Relaxed structures from a DFT study of Mo at the coincidence interface of Ru(0001) with N-terminated WC-type TaN(0001)

They can include metastable forms and reference structures, such as a clean host or a free molecule. Learned potentials proposed many of the starting structures, and made any amorphous part.

A slab (MoN52Ru95Ta39), relaxed in r2SCAN with the first 42 atoms held:
187
Lattice="10.8172 0 0 -5.4086 9.368 0 0 0 33.39" pbc="T T F"
Ta 4.583 0.255 13.347
Ta -0.413 1.661 13.347
Ta 8.302 3.828 13.335
Ta 3.303 5.285 13.347
Ta 6.23 6.021 13.335
Ta -1.652 6.719 13.335
Ta 7.492 0.954 13.354
Ta 2.491 2.4 13.387
Ta 5.381 3.136 13.359
Ta 0.409 4.535 13.359
Ta 1.243 7.454 13.354
Ta 4.147 8.16 13.354
Ta -3.725 8.898 13.359
N -2.918 5.523 14.436
N 7.064 2.662 14.49
N -0.89 3.343 14.483
N 4.998 4.857 14.483
N -0.022 6.229 14.49
N 5.84 7.677 14.49
N -2.044 8.369 14.483
N 9.161 0.468 14.593
N 1.214 1.15 14.598
N 4.213 1.919 14.598
N 2.047 4.132 14.598
N 2.891 6.958 14.593
N 0.83 9.143 14.593
Ru 2.39 0.808 16.337
Ru 5.179 0.779 16.27
Ru 7.926 0.835 16.33
Ru -0.256 0.883 16.27
Ru 3.921 3.108 16.337
Ru 1.163 3.284 16.337
Ru 2.551 5.538 16.27
Ru 3.827 7.844 16.33
Ru 1.129 7.889 16.33
Ru 6.608 3.131 16.376
Ru -1.511 3.24 16.385
Ru 5.219 5.446 16.385
Ru -2.918 5.523 16.42
Ru -0.2 5.601 16.376
Ru -4.344 7.837 16.376
Ru -1.644 7.882 16.385
N 9.145 0.488 6.51
N 1.241 1.208 6.515
N 4.154 1.928 6.515
N 7.065 2.648 6.507
N -0.841 3.37 6.507
N 2.074 4.09 6.515
N 4.987 4.812 6.507
N -2.919 5.531 6.499
N -0.006 6.25 6.507
N 2.907 6.973 6.51
N 5.818 7.695 6.507
N -2.087 8.412 6.507
N 0.825 9.133 6.51
Ta 4.567 0.24 7.512
Ta 7.479 0.961 7.509
Ta -0.422 1.685 7.511
Ta 2.49 2.402 7.522
Ta 5.399 3.123 7.512
Ta 8.312 3.844 7.501
Ta 0.411 4.561 7.512
Ta 3.324 5.283 7.512
Ta 6.235 6.008 7.501
Ta -1.67 6.725 7.501
Ta 1.243 7.444 7.509
Ta 4.155 8.17 7.509
Ta -3.749 8.891 7.511
N 9.148 0.476 9.092
N 1.248 1.2 9.099
N 4.151 1.922 9.1
N 7.063 2.636 9.089
N -0.834 3.356 9.09
N 2.074 4.076 9.1
N 4.981 4.8 9.09
N -2.918 5.522 9.081
N 0 6.241 9.089
N 2.905 6.964 9.092
N 5.819 7.689 9.089
N -2.083 8.41 9.09
N 0.828 9.126 9.092
Ta 4.573 0.242 10.469
Ta 7.484 0.958 10.468
Ta -0.419 1.676 10.469
Ta 2.491 2.4 10.486
Ta 5.4 3.123 10.469
Ta 8.315 3.838 10.456
Ta 0.411 4.558 10.469
Ta 3.319 5.282 10.469
Ta 6.233 6.005 10.456
Ta -1.667 6.724 10.456
Ta 1.242 7.445 10.468
Ta 4.155 8.164 10.467
Ta -3.746 8.887 10.469
N -2.918 5.522 11.846
N 9.152 0.469 11.89
N 1.253 1.197 11.896
N 4.152 1.93 11.896
N 7.067 2.638 11.869
N -0.836 3.344 11.866
N 2.067 4.074 11.896
N 4.972 4.809 11.866
N -0.003 6.244 11.869
N 2.897 6.965 11.89
N 5.817 7.686 11.869
N -2.072 8.415 11.866
N 0.832 9.134 11.89
Ru 1.136 1.635 18.402
Ru 3.829 1.611 18.402
Ru 6.527 1.603 18.412
Ru 9.246 1.62 18.408
Ru -0.201 3.959 18.441
Ru 2.504 3.956 18.404
Ru 5.184 3.954 18.441
Ru 1.161 6.295 18.411
Ru 3.846 6.307 18.405
Ru -0.213 8.643 18.406
Ru 2.49 8.646 18.389
Ru -2.922 8.66 18.439
Ru 5.191 8.671 18.411
Ru 7.892 3.961 18.456
Ru -1.56 6.299 18.453
Ru 6.548 6.311 18.453
Ru -0.216 0.848 20.54
Ru 5.186 0.832 20.54
Ru 7.896 0.84 20.529
Ru 2.5 5.52 20.543
Ru 1.139 7.862 20.531
Ru 3.844 7.866 20.531
Ru 2.481 0.842 20.566
Ru -1.566 3.186 20.556
Ru 1.146 3.186 20.564
Ru 3.842 3.172 20.564
Ru 6.548 3.174 20.557
Ru -2.918 5.525 20.57
Ru -0.211 5.529 20.559
Ru 5.199 5.521 20.558
Ru -4.278 7.866 20.558
Ru -1.571 7.862 20.557
Ru 1.136 1.62 22.709
Ru 3.842 1.62 22.708
Ru 6.552 1.616 22.701
Ru 9.244 1.615 22.697
Ru -0.216 3.968 22.7
Ru 2.489 3.966 22.712
Ru 5.193 3.967 22.7
Ru 7.897 3.961 22.712
Ru -1.562 6.303 22.706
Ru 1.139 6.308 22.71
Ru 3.839 6.307 22.706
Ru 6.54 6.303 22.705
Ru -2.92 8.649 22.703
Ru -0.21 8.648 22.703
Ru 2.489 8.647 22.697
Ru 5.188 8.647 22.705
Ru -0.219 0.84 24.828
Ru 2.487 0.841 24.837
Ru 5.194 0.84 24.829
Ru 7.897 0.841 24.844
Ru -1.567 3.181 24.849
Ru 1.135 3.183 24.833
Ru 3.84 3.182 24.834
Ru -0.216 5.523 24.848
Ru 2.488 5.524 24.84
Ru 5.192 5.522 24.847
Ru -4.274 7.866 24.832
Ru -1.568 7.868 24.831
Ru 1.136 7.867 24.841
Ru 3.838 7.866 24.84
Ru 6.543 3.181 24.85
Ru -2.921 5.524 24.853
Ru 1.128 1.627 26.879
Ru 3.85 1.628 26.879
Ru 6.535 1.589 26.892
Ru 9.261 1.588 26.892
Ru -0.182 3.97 26.892
Ru 2.489 3.963 26.892
Ru 5.16 3.967 26.892
Mo 7.898 3.961 26.887
Ru -1.544 6.332 26.89
Ru 1.124 6.301 26.893
Ru 3.853 6.298 26.893
Ru 6.523 6.332 26.89
Ru -2.922 8.639 26.876
Ru -0.213 8.647 26.889
Ru 5.19 8.646 26.888
Ru 2.489 8.663 26.891

A slab (MoN52Ru96Ta39), relaxed in r2SCAN with the first 42 atoms held:
188
Lattice="10.8172 0 0 -5.4086 9.368 0 0 0 33.39" pbc="T T F"
Ta 4.583 0.255 13.347
Ta -0.413 1.661 13.347
Ta 8.302 3.828 13.335
Ta 3.303 5.285 13.347
Ta 6.23 6.021 13.335
Ta -1.652 6.719 13.335
Ta 7.492 0.954 13.354
Ta 2.491 2.4 13.387
Ta 5.381 3.136 13.359
Ta 0.409 4.535 13.359
Ta 1.243 7.454 13.354
Ta 4.147 8.16 13.354
Ta -3.725 8.898 13.359
N -2.918 5.523 14.436
N 7.064 2.662 14.49
N -0.89 3.343 14.483
N 4.998 4.857 14.483
N -0.022 6.229 14.49
N 5.84 7.677 14.49
N -2.044 8.369 14.483
N 9.161 0.468 14.593
N 1.214 1.15 14.598
N 4.213 1.919 14.598
N 2.047 4.132 14.598
N 2.891 6.958 14.593
N 0.83 9.143 14.593
Ru 2.39 0.808 16.337
Ru 5.179 0.779 16.27
Ru 7.926 0.835 16.33
Ru -0.256 0.883 16.27
Ru 3.921 3.108 16.337
Ru 1.163 3.284 16.337
Ru 2.551 5.538 16.27
Ru 3.827 7.844 16.33
Ru 1.129 7.889 16.33
Ru 6.608 3.131 16.376
Ru -1.511 3.24 16.385
Ru 5.219 5.446 16.385
Ru -2.918 5.523 16.42
Ru -0.2 5.601 16.376
Ru -4.344 7.837 16.376
Ru -1.644 7.882 16.385
Mo 10.81 0.003 5.558
N 9.149 0.471 6.355
N 1.232 1.203 6.36
N 5.823 7.696 6.353
N 4.13 1.906 6.496
N 7.089 2.631 6.486
N -0.847 3.367 6.498
N 2.041 4.091 6.481
N 4.984 4.83 6.489
N -2.902 5.546 6.464
N -0.009 6.241 6.469
N 2.901 6.957 6.5
N -2.077 8.408 6.497
N 0.833 9.094 6.475
Ta -1.687 6.731 7.442
Ta 1.255 7.45 7.449
Ta 4.58 0.277 7.498
Ta 7.466 0.956 7.543
Ta 5.399 3.118 7.487
Ta 8.275 3.833 7.48
Ta 0.411 4.543 7.457
Ta 3.353 5.251 7.497
Ta 6.242 5.997 7.537
Ta -0.447 1.727 7.624
Ta 2.492 2.413 7.555
Ta 4.126 8.118 7.62
Ta -3.696 8.886 7.621
N 9.161 0.471 9.069
N 1.233 1.191 9.076
N 4.142 1.927 9.103
N 7.062 2.626 9.092
N -0.834 3.345 9.109
N 2.098 4.057 9.091
N 4.991 4.807 9.093
N -2.948 5.513 9.071
N 0.001 6.241 9.068
N 2.919 6.969 9.111
N 5.817 7.703 9.067
N -2.093 8.418 9.107
N 0.833 9.159 9.084
Ta -1.666 6.721 10.441
Ta 4.573 0.244 10.466
Ta 7.484 0.96 10.465
Ta -0.42 1.68 10.482
Ta 2.492 2.399 10.483
Ta 5.4 3.123 10.464
Ta 8.313 3.839 10.452
Ta 0.413 4.56 10.456
Ta 3.32 5.28 10.466
Ta 6.232 6.005 10.454
Ta 1.24 7.447 10.453
Ta 4.152 8.163 10.481
Ta -3.743 8.886 10.482
N -2.916 5.525 11.842
N 9.151 0.47 11.895
N 1.253 1.197 11.9
N 4.152 1.928 11.894
N 7.068 2.639 11.867
N -0.835 3.352 11.866
N 2.065 4.074 11.893
N 4.97 4.81 11.865
N -0.003 6.245 11.86
N 2.89 6.962 11.889
N 5.817 7.686 11.874
N -2.066 8.41 11.865
N 0.833 9.132 11.887
Ru 1.136 1.634 18.403
Ru 3.83 1.61 18.403
Ru 6.527 1.603 18.411
Ru 9.247 1.62 18.406
Ru -0.201 3.958 18.439
Ru 2.504 3.955 18.403
Ru 5.185 3.952 18.439
Ru 1.161 6.294 18.411
Ru 3.845 6.305 18.406
Ru -0.213 8.641 18.406
Ru 2.49 8.645 18.39
Ru -2.922 8.658 18.439
Ru 5.19 8.67 18.411
Ru 7.892 3.96 18.452
Ru -1.562 6.298 18.452
Ru 6.549 6.309 18.452
Ru -0.216 0.847 20.542
Ru 5.187 0.83 20.542
Ru 7.896 0.839 20.529
Ru 2.499 5.517 20.542
Ru 1.138 7.86 20.53
Ru 3.845 7.864 20.53
Ru 2.482 0.84 20.565
Ru -1.567 3.185 20.558
Ru 1.145 3.184 20.566
Ru 3.843 3.17 20.566
Ru 6.55 3.173 20.559
Ru -2.918 5.521 20.573
Ru -0.211 5.526 20.559
Ru 5.2 5.518 20.559
Ru -4.277 7.863 20.559
Ru -1.571 7.859 20.558
Ru 1.135 1.617 22.712
Ru 3.842 1.617 22.712
Ru 6.546 1.614 22.706
Ru 9.248 1.614 22.703
Ru -0.214 3.959 22.706
Ru 2.489 3.961 22.712
Ru 5.192 3.959 22.706
Ru 7.897 3.958 22.711
Ru -1.565 6.303 22.711
Ru 1.139 6.305 22.706
Ru 3.838 6.305 22.703
Ru 6.544 6.304 22.71
Ru -2.92 8.645 22.706
Ru -0.212 8.645 22.703
Ru 2.489 8.644 22.693
Ru 5.19 8.645 22.706
Ru -0.218 0.836 24.835
Ru 2.487 0.837 24.841
Ru 5.192 0.836 24.835
Ru 7.897 0.835 24.835
Ru -1.568 3.177 24.838
Ru 1.136 3.178 24.841
Ru 3.839 3.178 24.841
Ru 6.543 3.177 24.839
Ru -2.922 5.521 24.841
Ru -0.215 5.52 24.839
Ru 2.487 5.521 24.835
Ru 5.19 5.519 24.838
Ru -4.275 7.864 24.839
Ru -1.569 7.864 24.838
Ru 1.136 7.864 24.835
Ru 3.838 7.862 24.835
Ru 1.137 1.618 26.888
Ru 3.839 1.618 26.888
Ru 6.547 1.615 26.884
Ru 9.249 1.616 26.884
Ru -0.215 3.96 26.884
Ru 2.488 3.958 26.887
Ru 5.192 3.957 26.883
Ru 7.897 3.957 26.882
Ru -1.567 6.303 26.882
Ru 1.137 6.304 26.884
Ru 3.84 6.302 26.884
Ru 6.543 6.301 26.882
Ru -2.923 8.645 26.884
Ru -0.215 8.644 26.884
Ru 2.488 8.643 26.882
Ru 5.19 8.643 26.884
